Calculated properties

Formula & Symmetry & Case & Theory & Remark & Result \\
\hline
BN & F-43m & Si on B's site next to a vacancy of N, charge -1, spin 1/2, about C1 symmetry, nucleus: N with 3 B at 1.54 to 1.56 Å and 1 Si at 1.89 Å, 4.03 Å from the atom with the most spin & hybrid DFT (HSE06) & - & isotropic hyperfine parameter A$_{iso}$ of ¹⁴N 15.6 MHz; dipolar hyperfine coupling T of ¹⁴N (A∥ = A$_{iso}$ + 2T) 2.22 MHz; e²Qq/h (¹⁴N) -1.26 MHz; η$_{EFG}$ 0.31; spin-up minus spin-down electron count in the atom's Voronoi cell 0.039 electrons; PAW-sphere s spin population of the atom 0.005 electrons \\
adsorbate-free Al (111) facet & - & surface Al atom (bonded to 8 Al, and to W of the adsorbate; 0.1 Å below the adsorbate-free surface's top heavy atom) beside the adsorbed product of the step WCl4* → WCl3* + Cl* (earlier: WCl5 dissociates at its bond to Cl), surface coverage 0.91 nm⁻² & RPBE ΔSCF on r2SCAN+rVV10 geometries & its lab check passed, but had no case like this; the product may have lower forms & E$_B$(Al 2p3/2) (E$_F$ = 0, calibrated to one experimental line) 72.31 eV; Al 2p3/2 binding energy shift relative to the substrate peak -0.33 eV \\
otherwise clean Si$_{0.5}$Ge$_{0.5}$(001)-2×1 with its in-plane lattice constant fixed to that of Si (strain −2.0%) & - & reaction GeH2* → GeH* + H* (decomposition of an adsorbed fragment; the group's H moves to a surface Si atom that is two bonds from its site) bridging the two atoms of one dimer (Si and Si), 2.36 nm² supercell & r2SCAN+rVV10 & not checked against measurements; one random arrangement of the alloy; the path was followed in a higher electronic state & reaction energy -0.36 eV \\
SiO$_2$(101) (α-cristobalite, 4.9 single silanols/nm²) & - & loss peak (mostly the O-H stretch of weakly hydrogen-bonded OH bonded to Si; the higher in wavenumber of 2 such) in the infrared difference spectrum (after less before, reacting groups only, field normal to the surface, 20 cm-1 line width) of the step O-H* + Ru(EtCp)(dmpd) → O-Ru(EtCp)* + Hdmpd (dmpd = 2,4-dimethylpentadienyl), 1.6 nm² surface cell & r2SCAN+rVV10 & not checked against measurements; the product may have lower forms & loss of infrared intensity per cell, expressed as that of a single line of equal height 8.5 km/mol \\
Ti (titanium) & P6$_3$/mmc & free-standing (0001) slab, 1.16 nm thick,, 5-atomic-layer-thick film & RPBE on rescaled r2SCAN geometries & not checked against measurements & per-atom excess energy E$_{exc}$ vs. bulk (0 K) 0.340 eV/atom; energy relative to bulk, normalised to the nominal surface area (T = 0 K) 1.79 J/m² \\
HfO2 & Pca21 & Si on Hf's site next to Zr on Hf's site, charge +1, spin 1/2, about C1 symmetry, nucleus: Hf with 7 O at 2.05 to 2.32 Å, 3.54 Å from the atom with the most spin & r2SCAN on HSE06 geometries & the electron may be partly the host's own; the isotropic part lacks core polarization & isotropic component of the ¹⁷⁷Hf hyperfine tensor -6.04 MHz; axial part (A∥ − A$_{iso}$)/2 of the ¹⁷⁷Hf hyperfine tensor 0.15 MHz \\
Ga$_2$O$_3$ in the amorphous phase & - & O atom (bonded to 3 Ga; 3.56 Å from the defect) at an O vacancy holding two H (charge +2; as one H on metal and a hydroxyl; the missing O was bonded to 3 Ga; nearest metals Ga at 1.7 Å, Ga at 2.1 Å, Ga at 2.9 Å, Ga at 3.3 Å and Ga at 3.4 Å) & LAK on r2SCAN geometries & such values missed their lab check; a learned potential made the glass & ¹⁷O C_Q -5.08 MHz \\
reaction Zr(MeCp)* → Zr* + (MeCp)* on Al-terminated D023-ZrAl3(110) & - & - & r2SCAN+rVV10//rev-vdW-DF2 & the same calculation in rev-vdW-DF2 missed its lab check & activation energy from the adsorbed reactant 2.40 eV \\
Ni adatom at a close-packed Ag(100) step & - & - & transition-state theory on RPBE with r2SCAN+rVV10's prefactor & the same calculation in r2SCAN+rVV10 missed its lab check on barriers; the adatom is metastable, as it's lower once it enters or rearranges the surface; functionals disagree on its spin & Γ$_{hop}$ per path for step descent at 25 °C 0.027 s⁻¹; Γ$_{hop}$ per path for step descent at 100 °C 19 s⁻¹; Γ$_{hop}$ per path for step descent at 250 °C 35000 s⁻¹; Γ$_{hop}$ per path for step descent at 400 °C 2.2e+06 s⁻¹ \\
H adatom on Al/Rh-terminated RhAl(110) pre-dosed with AlCl at 3.0 nm⁻² & - & supercell area of 1.01 nm² & RPBE//rev-vdW-DF2 & the same calculation in rev-vdW-DF2 missed its lab check on clean surfaces; the search may have missed a lower arrangement of the layer & E$_f$ [reference species: H$_2$(g)] -0.28 eV; E$_{ads}$ − E$_{ads}$(clean surface), positive if weaker 0.08 eV \\
O-site F dopant in a-In$_2$O$_3$ & - & O site, d(In–O) = 2.09, 2.10, 2.17 Å in the defect-free cell & DFT (r2SCAN) & a learned potential made the glass; not checked against measurements; one site in one model & Fermi level, counted upwards from the conduction band minimum, at which the ion takes two electrons and parts into a neutral O vacancy and a distant ion (charge +1) 1.36 eV \\
CoSi2 & Fm-3m & randomly placed Ir atoms on Co sites, 12.1 per 100 lattice sites, or 36% of the Co sites, atoms at rest, averaged over directions & r2SCAN + Kubo-Greenwood on PBEsol geometries & a cell changed shape, which a film might not allow & residual electrical resistivity 45.8 μΩ·cm; residual resistivity per unit defect concentration 3.8 μΩ cm per % of sites \\
gaseous CoF(iPr-amd) & - & name: (N,N'-diisopropylacetamidinato)fluorocobalt & G0W0@ωB97X-D3(BJ)//ωB97X-D3(BJ) & not checked against measurements & vertical ionization energy from occupied level 49 (counted from the HOMO, degenerate levels as one) 25.2 eV; vertical ionization energy from occupied level 50 (counted from the HOMO, degenerate levels as one) 27.0 eV; vertical ionization energy from occupied level 51 (counted from the HOMO, degenerate levels as one) 29.4 eV; vertical ionization energy from occupied level 52 (counted from the HOMO, degenerate levels as one) 33.5 eV \\
a-InGaZnO (In:Ga:Zn = 2:1:2) & - & O atom (neighbours Ga at 1.83 Å (which has 4 O), Zn at 1.91 Å (4 O), Zn at 1.97 Å (4 O); 3.27 Å from the defect) at an O vacancy holding one H (charge +1; as H on metal; the missing O was bonded to 1 In, 1 Ga and 1 Zn; nearest metals Ga at 1.7 Å, In at 2.3 Å, Zn at 2.4 Å, In at 3.3 Å and Zn at 3.3 Å) & r2SCAN ΔSCF & not checked against measurements; a learned potential made the glass; without the cell's charged background, about 0.2 eV higher per unit of positive charge & O 1s core-level shift (CLS) from the mean O binding energy in the pristine film -0.09 eV \\
acetic acid adsorbed on AlN(0001), with OH on three in four of the top Al atoms and H2O on the rest & - & coverage 1.00 per nm², reacted: split into C2H3O2 (on Al) and H (on O), 1 O-H bond opened & rev-vdW-DF2//r2SCAN+rVV10 & not checked against measurements; the slab has an unscreened polarization field; the surface is metastable, as it has a lower form; other products may be lower & reactive chemisorption energy, gas-phase reference (negative = exothermic) -0.96 eV \\
gas-phase dissociative ionization e⁻ + Ru(CO)2(tBu-dad) → Ru(CO)2 + tBu-dad⁺ + 2 e⁻ & - & tBu-dad: 1,4-di-tert-butyl-1,4-diazabutadiene & r2SCAN-D4//ωB97X-D3(BJ) & not checked against measurements; a ground state's spin is unsure & thermodynamic energy threshold E$_{thr}$ at 0 K 11.06 eV \\
sinoite (disilicon dinitride oxide) & - & O antisite on the N site, total magnetization (μB): 1 for q = -2, 0 for q = -3 & HISS & one charge is never the lowest (negative U); one vibration describes it poorly; such barriers missed their lab check, and real ones can be far lower & height of the crossing point above the initial-state minimum in the configuration coordinate diagram, electron capture at q = -2 0.16 eV; ΔE$_b$ for e⁻ capture (Marcus), initial charge state -2 0.11 eV \\
gas-phase oxidative-addition pathway from Mo(CH$_2$CHCHCH$_2$)$_2$ + SiH$_2$Cl$_2$ to Mo(CH$_2$CHCHCH$_2$)$_2$(SiH$_2$Cl)Cl & - & - & ωB97M-V//ωB97X-D3(BJ) & this method missed its lab check on activation energies & ΔH$_{TS}$ (298 K, singlet, step 2 of 2, vs. separated reactants) -100.5 kJ mol⁻¹ \\
a-SiO_x with x = 1.75 (simulation cell: Si$_{40}$O$_{70}$) & - & one HF molecule, at one cell's bottleneck, in a ring of 8 Si and 7 O atoms, centred 2.09 Å from the nearest atom of the undisturbed glass, closest contact H to O 1.57 Å, at the transition state & r2SCAN+rVV10 & the glass is a bond-switching model; one of the path's saddles is unconfirmed, so the barrier may be too low & net Bader charge on the molecule -0.04 e; intramolecular bond distance 0.957 Å; max. atomic displ. (host atoms) 0.38 Å; glass deformation energy E$_{def}$ 0.38 eV \\
aqueous [Ce(C7H5O2)(H2O)7]²⁺ & - & capped square antiprismatic, doublet, ligand bound by 2 carboxyl O; ligand, in any protonation state: benzoate & B3LYP-D4/C-PCM with no outer waters & - & d(O–H) of the most positively charged hydrogen 0.971 Å; vibrational ZPE 709.3 kJ mol⁻¹; Ce coordination number 9 \\
Si–O bond cleavage in the low-k organosilicate cluster model Si(OSiH$_3$)$_2$(CH$_3$)–OSiH$_3$ by HF$_2$⁻ with NH$_4$⁺ in aqueous solution & - & 1 M pre-complexed etchant, +3 explicit H2O, associative route, alternative to the lowest route found & PBE0-D3(BJ)/SMD//B3LYP-D4 & this method missed its lab check & free energy of activation ΔG$_{act}$ (25 °C, max. rise from reactants or any prior minimum) 71.5 kJ mol⁻¹ \\
Ru (ruthenium metal) & Fm$\bar{3}$m & (110) biaxial tension, equal in-plane strains, zero out-of-plane normal stress & DFT (r2SCAN) & past the first instability in r2SCAN & mean in-plane true stress σ$_∥$ (biaxial ε = 15%) 44.6 GPa; mean in-plane true stress σ$_∥$ (biaxial ε = 16%) 42.6 GPa \\
substitutional H on an O site in amorphous tin zinc oxide (Sn/Zn = 2/1) & - & Fermi level at the conduction-band minimum, relative to ½O$_2$ and ½H$_2$ & HSE06 (relaxed in HSE06) & a learned potential made the glass; not checked against measurements & site-to-site variation (standard deviation) of ΔH$_f$ for the defect with charge +1 0.42 eV \\
Hf at the coincidence-site interface joining Mo(110) to TiN(001) & - & areal solute density 1/0.84 nm⁻², commensurate 12:10 surface cells, θ = 26.2°, ε(TiN) = -1.9%, -4.1% & DFT (r2SCAN) & not checked against measurements; an idealized interface, with no sites tried inside the TiN; the fracture surfaces are metastable & solute segregation energy to the free Mo fracture surface relative to a substitutional site in bulk Mo (negative if bound) -0.91 eV \\